Simulation summary

compound	space group	system	method	remark	result
Sc3Se(0 0 1)	Cmcm	16.9 Å film	vdW-DF3-opt2	-	near-Fermi-level density of states (DOS, window half-width ≈ 0.2 eV) 1.212 states/eV per atom
PtRh4Ta5(1 1 0)	P4/mmm	8.0 Å film	LDA	-	near-Fermi-level density of states (DOS, window half-width ≈ 0.2 eV) 0.980 states/eV per atom
AlPtCaSr(11-20)	R3m	6.5 Å film	LDA	doubtful	near-Fermi-level density of states (DOS, window half-width ≈ 0.2 eV) 0.839 states/eV per atom
hexagonal palladium monotelluride(11-20)	-	6.2 Å film	r2SCAN+rVV10	doubtful	near-Fermi-level density of states (DOS, window half-width ≈ 0.2 eV) 0.455 states/eV per atom
La6C2N	C2/m	-	MVS	-	near-Fermi-level density of states (DOS, window half-width ≈ 0.2 eV) 0.899 states/eV per atom
PtLaGe2(0 0 1)	Cmcm	8.8 Å film	HISS	-	near-Fermi-level density of states (DOS, window half-width ≈ 0.2 eV) 0.310 states/eV per atom
Pt5Co3(1 1 0)	P4/mmm	5.7 Å film	BEEF-vdW	-	near-Fermi-level density of states (DOS, window half-width ≈ 0.2 eV) 1.355 states/eV per atom; spin polarization near EF -50.47 %; highest spin moment of any atom 2.076 μ_B
AlZnPtRu(1 1 0)	F-43m	8.5 Å film	HSE06	doubtful	near-Fermi-level density of states (DOS, window half-width ≈ 0.2 eV) 0.422 states/eV per atom
Sr2YCu3O6	-	(101) film, about 11 Å thick (on the ordered crystal's own axes)	vdW-DF-C09	-	near-Fermi-level density of states (DOS, window half-width ≈ 0.2 eV) 0.310 states/eV per atom
ordered PtSe1.5Te0.5	P2/m	atomically thin sheet, 2 layers	BEEF-vdW	-	near-Fermi-level density of states (DOS, window half-width ≈ 0.2 eV) 0.229 states/eV per atom
Nb2Se3	P3m1	-	optB88-vdW	-	near-Fermi-level density of states (DOS, window half-width ≈ 0.2 eV) 0.498 states/eV per atom
NbScSi(1 0 0)	P4/nmm	9.6 Å film	HSE06	-	near-Fermi-level density of states (DOS, window half-width ≈ 0.2 eV) 0.606 states/eV per atom
MgScPd4Sn2	R-3m	(11-20) surface, 11.4 Å film	r2SCAN+SOC	-	near-Fermi-level density of states (DOS, window half-width ≈ 0.2 eV) 0.446 states/eV per atom
hexagonal Laves phase Re2Lu(10-10)	-	13.8 Å film	PBEsol	-	near-Fermi-level density of states (DOS, window half-width ≈ 0.2 eV) 0.759 states/eV per atom
Cr2InCl6	P-31m	-	r2SCAN	-	near-Fermi-level density of states (DOS, window half-width ≈ 0.2 eV) 0.779 states/eV per atom; spin polarization near EF 100 %
SnTa5(0 1 0)	Cmmm	20.5 Å film	MS-B86bl	-	near-Fermi-level density of states (DOS, window half-width ≈ 0.2 eV) 0.869 states/eV per atom